[HSE06-D3(BJ)//r2SCAN+rVV10] hydroxylated monoclinic ZrO2(001), with 7.5 bridging OH per nm², etch step *Zr + *OH + HBr(g) → *Zr-Br + H2O(g) (HBr turning OH into H2O), 1.07 nm² supercell: calculated electronic gap of the starting thin slab model, counting surface states = 5.52 eV, E_HOMO − E_vac of the slab before reaction = -7.86 eV, lowest unoccupied level of the slab relative to the vacuum level before reaction = -2.35 eV, calculated thin-slab band gap including surface states after the reaction step and removal of any gaseous product = 4.39 eV, E_HOMO of the reacted slab (E_vac = 0, any gas product removed) = -7.24 eV, lowest unoccupied energy level of the slab relative to vacuum after the reaction step and removal of any gaseous product = -2.86 eV
[scalar-relativistic Hartree-Fock] an isolated pair of neutral Ti and W atoms, lowest electronic state found, relative to the separate atoms (remark: not checked against measurements; lacks spin-orbit coupling, which matters here): V(r = 1 Å) = 134.8 eV, V(r = 1.1 Å) = 83.71 eV, V(r = 1.2 Å) = 52.71 eV, V(r = 1.3 Å) = 33.59 eV, V(r = 1.4 Å) = 21.37 eV, V(r = 1.5 Å) = 14.16 eV
[ωB97M-V//ωB97X-D3(BJ)] gaseous SiF(NHMe), name: fluoro(methylamido)silicon: Si 3s AO contribution to the ionized MO (vertical ionization) = 44 %, Si 3p AO contribution to the ionized MO (vertical ionization) = 31 %, F 2p AO contribution to the ionized MO (vertical ionization) = 8 %, N 2p AO contribution to the ionized MO (vertical ionization) = 7 %, RMS radius of the orbital vacated by vertical ionization = 1.6 Å
[PBE0-D3(BJ)] gaseous CI4: interatomic distance between the central carbon atom and the iodine atom of the ligand = 2.149 Å, IAO charge on the central C = -0.52 e, q(C) of the central atom from Bader analysis = -0.63 e
[RPBE-D3(0) on r2SCAN+rVV10 geometries] atomic argon (one atom) on free-standing perfect graphene (remark: r2SCAN+rVV10 missed its lab check on the few such cases measured; bonds of the sheet break open; partly strain, at r2SCAN+rVV10's lattice constant): ΔETS for permeation (vs. free gas) = 17.87 eV, permeation barrier from the physisorbed state = 17.95 eV
[r2SCAN+rVV10] MgCl2(10-14), reaction Mg(CH3)* + Cl* + CH4(g) → Mg(CH3)2* + HCl(g) at a top Mg atom (originally bonded to 5 Cl), surface unit cell of 1.56 nm² (remark: not checked against measurements): reaction energy of the ligand's uptake = 2.90 eV
[a collision-limit estimate on ωB97M(2)//PBE0-D3(BJ)] gas-phase reaction SiMe3(SiH3) → SiMe3 + SiH3 (remark: not checked against measurements): log₁₀ of the upper-bound high-pressure-limit rate coefficient in s⁻¹ at 200 °C = -17.9, log₁₀ of the upper-bound high-pressure-limit rate coefficient in s⁻¹ at 300 °C = -11.6, log₁₀ of the upper-bound high-pressure-limit rate coefficient in s⁻¹ at 400 °C = -7.2
[ωB97M-V//ωB97X-D3(BJ)] metathesis reaction WCl6 + Al(CH3)3 → W(CH3)Cl5 + Al(CH3)2Cl in the gas phase (remark: not checked against measurements): ΔHr(T = 298 K) = -69.0 kJ/mol, ΔG of reaction at 100 °C and 1 bar = -79.5 kJ/mol, ΔG of reaction at 200 °C and 1 bar = -82.6 kJ/mol, ΔG of reaction at 300 °C and 1 bar = -85.7 kJ/mol, ΔG of reaction at 400 °C and 1 bar = -88.9 kJ/mol
[a mean-field microkinetic model on rev-vdW-DF2 (worse than guessing on published processes)] thermal atomic layer deposition of Rh on Rh(111) using Rh(CH2CHCH2)3, O2 and H2, pulsed in that order, doses: 10 Pa for 2 s then 100 Pa for 10 s then 100 Pa for 10 s, with 5 s purges (remark: this model missed its lab check; depends on steps whose barriers are unknown; the model has no sink for the precursor's carbon, so any that stays limits growth; no sign that the precursor is stable; the precursor may go on decomposing, so the real window may end far lower; the film may be impure): high-temperature end of the ALD window for a scan from 50 to 400 °C = 400 °C
[r2SCAN-D4//ωB97X-D3(BJ)] gas-phase dissociative ionization e⁻ + MoO2Cl2(SMe2) → MoO2Cl2⁺ + Me2S + 2 e⁻ (remark: not checked against measurements): 0 K thermochemical threshold energy = 11.96 eV
[HSE06-D3(BJ)//r2SCAN+rVV10] amorphous Si2N2O with 1.7 NH2, 3.4 OH and 3.4 NH per nm², reaction O-H* + GeCl4 → O-GeCl3* + HCl, 1.18 nm² cell (remark: not checked against measurements; its edge-sharing tetrahedra may be unusually reactive; one patch of a glass that a learned potential made; the slab has a lower form): reaction energy to the fully separated products, referenced to the separated reactants = -0.23 eV
[LAK + defect scattering theory] NbSi2 (space group P6222), N on Si's site (remark: not checked against measurements): isotropic average of the dilute-limit defect resistivity per at.% = 36.8 μΩ cm per at.%
[r2SCAN] Ge (space group Fd-3m), under a constant hydrostatic pressure of 4 GPa, in tension along [100], other stresses relaxed, stress and strain counted from the hydrostatic state: stiffness of the softest long-wavelength acoustic mode at a tensile strain of 22.5% = 5.9 GPa
[optB88-vdW//PBE0-D3(BJ)] gas-phase reaction cyclo[CH2CH2CH2CH2CH2CH2CHCH] → cyclo[CH2CH2CH2CH2CHCHCHCH] + H2 (remark: not checked against measurements): ΔHr(T = 298 K) = 72.8 kJ/mol
[HSE06 on r2SCAN geometries] a-InGaZnO (In:Ga:Zn = 5:1:3), In atom (bonded to 6 O; 3.37 Å from the defect) at interstitial H (charge +1; as a hydroxyl; nearest metals In at 2.3 Å, In at 2.5 Å, In at 2.6 Å, Ga at 2.6 Å and In at 3.2 Å) (remark: such values missed their lab check, which had only other elements; a learned potential made the glass): ¹¹⁵In quadrupole coupling C_Q (eQV_zz/h) = 171 MHz
[PBE0-D3(BJ)//ωB97X-D3(BJ)] the gas-phase dissociative electron attachment e⁻ + dmamp → (CH3)2NCH2C(CH3)2⁻ + O, parent molecule: 1-dimethylamino-2-methyl-2-propoxyl radical (remark: not checked against measurements): 0 K thermochemical threshold energy = 3.92 eV
[ωB97M-V//ωB97X-D3(BJ)] dissociation of gas-phase GaClBr2⁺ into GaBr2⁺ and Cl (remark: not checked against measurements): reaction energy for dissociation at 0 K = 1.35 eV
[transition-state theory on optB88-vdW//r2SCAN+rVV10] amorphous HfO2 surface bearing 6.7 OH groups per nm², (1-ethyl-1,4-cyclohexadiene)(ethylbenzene)ruthenium adsorbed, 1.19 nm² surface unit cell (remark: not checked against measurements; crowded by its periodic images; one patch of a glass that a learned potential made): molecular desorption activation energy from the local Arrhenius slope at 250 °C = 1.43 eV, common logarithm of k_des in s⁻¹ for the molecularly adsorbed species leaving intact at 150 °C = 1.8, common logarithm of k_des in s⁻¹ for the molecularly adsorbed species leaving intact at 250 °C = 5.1, common logarithm of k_des in s⁻¹ for the molecularly adsorbed species leaving intact at 350 °C = 7.3, common logarithm of k_des in s⁻¹ for the molecularly adsorbed species leaving intact at 450 °C = 8.8
[transition-state theory on rev-vdW-DF2//r2SCAN+rVV10] Si0.5Ge0.5(100)-(2×1), with one Cl on each dimer atom, etch step (*Si)2GeCl2 + HCl(g) → (*Si)GeCl3 + *SiH (HCl breaking the Ge-Si back bond; once the site has reacted with 1 Cl2), at a site where one Ge atom starts bonded to Cl at 2.14, Cl at 2.24, Si at 2.37, Si at 2.46 Å, 1.22 nm² cell (remark: r2SCAN+rVV10 missed its lab check on barriers; includes the strain of a crowded layer; one random arrangement of the alloy): common logarithm of the reaction frequency per free site in s⁻¹ at 25 °C, gas supplied at 1 Torr = -15.9, common logarithm of the reaction frequency per free site in s⁻¹ at 250 °C, gas supplied at 1 Torr = -7.6, common logarithm of the reaction frequency per free site in s⁻¹ at 600 °C, gas supplied at 1 Torr = -3.1, lg(k/s⁻¹) at 25 °C, reactant already adsorbed = -9.6, lg(k/s⁻¹) at 250 °C, reactant already adsorbed = -0.4
[RPBE ΔSCF on r2SCAN+rVV10 geometries] bare (110) face of NiAl, I atom (in I3Ti; bonded to Ti; one of 2 alike) of reacted TiI4 (split into I3Ti (on Ni) and I (on Al and Ni)), coverage 1.08 × 10¹⁴ cm⁻² (remark: not checked against measurements; other products may be lower): core-level I 3d5/2 binding-energy shift (relative to I bonded to Ti in gaseous titanium tetraiodide, after adding the adsorbate-free surface's work function) = -1.84 eV
[r2SCAN+rVV10] amorphous SiO2 slab bearing 4.1 OH per square nanometer of surface, band of the rock of SiH3 bonded to O (2 modes per cell) at the reacting site before the step O-H* + O-SiH3* → (O)2SiH2* + H2 (earlier: SiH3(NiPr2) binds at O-H and loses NiPr2 as HNiPr2), 1.5 nm² supercell (remark: one small patch, and a learned potential made the glass; less sure, as it couples to atoms that were held): weight of the assigned motion in the band = 75 %
[r2SCAN] low-density amorphous InGaZnO4 (5.24 g/cm³), Ga atom (bonded to 4 O; 3.50 Å from the defect) at an O vacancy holding one H (charge -1; as H on metal; the missing O was bonded to 2 In and 1 Ga; nearest metals In at 1.6 Å, In at 2.0 Å, In at 2.9 Å, In at 3.5 Å and Ga at 3.5 Å) (remark: such values missed their lab check; a learned potential made the glass; metals trap two of the electrons, and in HSE06 such forms are almost never as stable as charge +1): gallium-71 quadrupolar coupling C_Q = -16.3 MHz, quadrupolar asymmetry parameter ηQ = 0.28
[transition-state theory on r2SCAN-D4//PBE0-D3(BJ)] gas-phase reaction Si3H8 + H2O → SiH(SiH3)2(OH) + H2 (remark: not checked against measurements; the barrier from the reactants' complex may be much higher): base-10 logarithm of the per-molecule reaction rate in s⁻¹ at 200 °C and p(co-reactant) = 100 Pa = -12.1, base-10 logarithm of the per-molecule reaction rate in s⁻¹ at 300 °C and p(co-reactant) = 100 Pa = -9.5, base-10 logarithm of the per-molecule reaction rate in s⁻¹ at 400 °C and p(co-reactant) = 100 Pa = -7.7
[r2SCAN+rVV10//rev-vdW-DF2] cyclo-CH2CH2CH2CH2CH2 adsorbed on W(110) (remark: the same calculation in rev-vdW-DF2 missed its lab check on binding energies): harmonic Gibbs free energy of adsorption at 10 Pa and 200 °C = 0.45 eV, harmonic Gibbs free energy of adsorption at 10 Pa and 300 °C = 0.69 eV, harmonic Gibbs free energy of adsorption at 10 Pa and 400 °C = 0.93 eV